Calculated properties

Task: estimate the r²SCAN result for rock-salt AgCl (+3.38% [110]/[001] shear strain).
Answer: energy difference ΔE with respect to the unstrained lattice 0.422 meV atom⁻¹ and shearing stress 0.184 GPa

Task: estimate the r²SCAN result for PbZrO3 [Amm2] ((001) biaxial strain, ε∥ = +1.6%, ε⊥ = 0) (remark: doubtful).
Answer: energy difference ΔE with respect to the unstrained lattice 7.413 meV atom⁻¹

Q: What does PET-OMAD-S (machine-learned potential) give for InGaPSb [Pm] (-0.75% uniaxial strain along [100])?
A: The energy difference ΔE with respect to the unstrained lattice is 0.215 meV atom⁻¹ and the uniaxial tensile stress (negative in compression) is -0.341 GPa.

Q: What does MACE-MPA-0 (machine-learned potential) give for α-MoB2 (+2.25% [0001]/[11-20] shear strain)?
A: The energy difference ΔE with respect to the unstrained lattice is 1.509 meV atom⁻¹ and the shearing stress is 2.482 GPa.

Q: What does PET-OMat-S (machine-learned potential) give for defect chalcopyrite ZnAl2Se4 (uniaxially strained by -3% along [001])?
A: The energy difference ΔE with respect to the unstrained lattice is 2.862 meV atom⁻¹ and the uniaxial tensile stress (negative in compression) is -1.165 GPa.

Task: estimate the MACE-MPA-0 (machine-learned potential) result for Mn3Sn [P6_3/mmc] (under biaxial strain of +1% in the (0001) plane).
Answer: energy difference ΔE with respect to the unstrained lattice 1.734 meV atom⁻¹ and average in-plane stress (tensile positive) 1.535 GPa

Q: What does MACE-MPA-0 (machine-learned potential) give for AsNbO4 [Pna2_1] (uniaxially strained by +2.4% along [001])?
A: The energy difference ΔE with respect to the unstrained lattice is 3.023 meV atom⁻¹ and the uniaxial tensile stress (negative in compression) is 2.711 GPa.

Task: estimate the GGA-PBE result for α-Na2CO3 (under biaxial strain of +3% in the (0001) plane).
Answer: energy difference ΔE with respect to the unstrained lattice 7.627 meV atom⁻¹ and average in-plane stress (tensile positive) 3.218 GPa

Q: What does PBE+D3(BJ) give for ordered Mg0.5Zn0.5GeO3 [R3] (uniaxially strained by -1.6% along [11-20])?
A: The energy difference ΔE with respect to the unstrained lattice is 2.178 meV atom⁻¹ and the uniaxial tensile stress (negative in compression) is -4.158 GPa.

Task: estimate the PET-OMat-S (machine-learned potential) result for DyPtBi [F-43m] (+0.5% biaxial strain in the (001) plane).
Answer: energy difference ΔE with respect to the unstrained lattice 0.555 meV atom⁻¹ and average in-plane stress (tensile positive) 0.703 GPa

Task: estimate the PET-OMat-S (machine-learned potential) result for SiO2 [P6222] (+3% biaxial strain in the (11-20) plane, other dimensions held).
Answer: energy difference ΔE with respect to the unstrained lattice 23.73 meV atom⁻¹ and average in-plane stress (tensile positive) 8.640 GPa

Q: What does GGA-PBE give for 4H-ZnS [P63mc] (-0.8% biaxial strain in the (0001) plane)?
A: The energy difference ΔE with respect to the unstrained lattice is 1.242 meV atom⁻¹ and the average in-plane stress (tensile positive) is -1.210 GPa.

Q: What does r²SCAN give for Al2NP [P3m1] (under biaxial strain of -2% in the (0001) plane)?
A: The energy difference ΔE with respect to the unstrained lattice is 10.19 meV atom⁻¹ and the average in-plane stress (tensile positive) is -5.551 GPa.

Q: What does GGA-PBE give for Pb3ZrTi2O9 [Cmm2] (+2.25% [010]/[100] shear strain)?
A: The energy difference ΔE with respect to the unstrained lattice is 1.192 meV atom⁻¹ and the shearing stress is 1.196 GPa.

Q: What does LDA give for Al3PAs2 [I-4m2] (uniaxially strained by +1.5% along [100])?
A: The energy difference ΔE with respect to the unstrained lattice is 1.667 meV atom⁻¹ and the uniaxial tensile stress (negative in compression) is 1.673 GPa.

Q: What does revPBE give for SrCuSb [P6_3/mmc] (uniaxially strained by +2% along [0001])?
A: The energy difference ΔE with respect to the unstrained lattice is 1.990 meV atom⁻¹ and the uniaxial tensile stress (negative in compression) is 1.059 GPa.

Task: estimate the PBE+D3(BJ) result for ordered WSe0.25Te1.75 [Pm] (under biaxial strain of -1.5% in the (001) plane).
Answer: energy difference ΔE with respect to the unstrained lattice 5.285 meV atom⁻¹ and average in-plane stress (tensile positive) -2.499 GPa

Task: estimate the r2SCAN+D4 result for ringwoodite (Mg2SiO4) (+5.4% [001]/[110] shear strain).
Answer: energy difference ΔE with respect to the unstrained lattice 11.91 meV atom⁻¹ and shearing stress 7.602 GPa

Task: estimate the SevenNet-l3i5 (machine-learned potential) result for a two-dimensional crystal of GeSSe (+1% in-plane biaxial strain).
Answer: energy difference ΔE with respect to the unstrained lattice 2.017 meV atom⁻¹ and average in-plane stress (tensile positive) 0.855 N/m

Q: What does r²SCAN give for W2MoSi6 [C222] (under biaxial strain of -1.2% in the (100) plane)?
A: The energy difference ΔE with respect to the unstrained lattice is 6.766 meV atom⁻¹ and the average in-plane stress (tensile positive) is -6.942 GPa.

Task: estimate the CHGNet 0.3.0 (machine-learned potential) result for Cr2O3 [R-3c] (-3% biaxial strain in the (0001) plane, other dimensions held).
Answer: energy difference ΔE with respect to the unstrained lattice 26.05 meV atom⁻¹ and average in-plane stress (tensile positive) -15.70 GPa

Q: What does PET-OMat-S (machine-learned potential) give for Cs2CoSe2 [Ibam] (+1.6% biaxial strain in the (100) plane, other dimensions held) (remark: not the ground state)?
A: The energy difference ΔE with respect to the unstrained lattice is 2.368 meV atom⁻¹ and the average in-plane stress (tensile positive) is 0.627 GPa.

Q: What does PBE+D3(BJ) give for berndtite (SnS2) [P-3m1] (under biaxial strain of +1.2% in the (0001) plane)?
A: The energy difference ΔE with respect to the unstrained lattice is 2.784 meV atom⁻¹ and the average in-plane stress (tensile positive) is 1.675 GPa.

Task: estimate the PBE+D3(BJ) result for a sheet of Sb2SSeI2 (-1.5% biaxial strain in its plane).
Answer: energy difference ΔE with respect to the unstrained lattice 1.365 meV atom⁻¹ and average in-plane stress (tensile positive) -0.474 N/m

Task: estimate the Stillinger-Weber (force field) result for ordered Cd0.5Hg0.5Se0.25Te0.75 [R3m] (under biaxial strain of +0.75% in the (0001) plane).
Answer: energy difference ΔE with respect to the unstrained lattice 0.893 meV atom⁻¹ and average in-plane stress (tensile positive) 0.591 GPa

Task: estimate the EAM (force field) result for Co3Pt2Ni3 [P-4m2] (under biaxial strain of +0.8% in the (001) plane).
Answer: energy difference ΔE with respect to the unstrained lattice 0.705 meV atom⁻¹ and average in-plane stress (tensile positive) 1.185 GPa

Q: What does r²SCAN give for K2Zn6O7 [P4_2/mnm] (under biaxial strain of -0.8% in the (001) plane)?
A: The energy difference ΔE with respect to the unstrained lattice is 0.711 meV atom⁻¹ and the average in-plane stress (tensile positive) is -1.043 GPa.

Q: What does LDA give for ordered In0.875Ga0.125As [Pm] ((001) biaxial strain, ε∥ = -2.25%, ε⊥ = 0)?
A: The energy difference ΔE with respect to the unstrained lattice is 13.46 meV atom⁻¹ and the average in-plane stress (tensile positive) is -3.697 GPa.

Q: What does PET-MAD-S 1.6 (machine-learned potential) give for Pt3PdGe2Si2 [Pm] (under biaxial strain of +0.75% in the (010) plane)?
A: The energy difference ΔE with respect to the unstrained lattice is 0.813 meV atom⁻¹ and the average in-plane stress (tensile positive) is 1.176 GPa.

Q: What does GFN1-xTB (tight binding) give for InAl2P3 [Pmm2] (uniaxially strained by +2% along [010])?
A: The energy difference ΔE with respect to the unstrained lattice is 2.347 meV atom⁻¹ and the uniaxial tensile stress (negative in compression) is 1.649 GPa.

Q: What does GFN1-xTB (tight binding) give for SnSi2Ge3 [I-4m2] (under biaxial strain of +3% in the (001) plane)?
A: The energy difference ΔE with respect to the unstrained lattice is 12.67 meV atom⁻¹ and the average in-plane stress (tensile positive) is 2.684 GPa.

Task: estimate the GFN1-xTB (tight binding) result for CuAu-ordered GaP0.5As0.5 [P-4m2] (under biaxial strain of -3% in the (001) plane).
Answer: energy difference ΔE with respect to the unstrained lattice 13.93 meV atom⁻¹ and average in-plane stress (tensile positive) -3.291 GPa